DFT results

When Mg2Zn8Se2Te3S5 [No. 6] is calculated with PBEsol, the mean distance from Te to its 4 nearest neighbours is 2.594 Å and the mean distance from S to its 4 nearest neighbours is 2.392 Å.

When Mg2Hg4S2Te3Se [No. 8] is calculated with PBEsol, the mean distance from Te to its 4 nearest neighbours is 2.777 Å and the mean distance from Se to its 4 nearest neighbours is 2.648 Å.

We ran r2SCAN on Hg8Zn4Se6TeS5 [Cm] and found that its mean distance from Te to its 4 nearest neighbours is 2.781 Å and its mean distance from S to its 4 nearest neighbours is 2.542 Å.

When Mg2Hg3Te3SSe [No. 20] is calculated with HSE06, the mean distance from Te to its 4 nearest neighbours is 2.805 Å.

When CaBiTe2Br [No. 12] is calculated with r2SCAN, the mean distance from Te to its 4 nearest neighbours is 3.133 Å.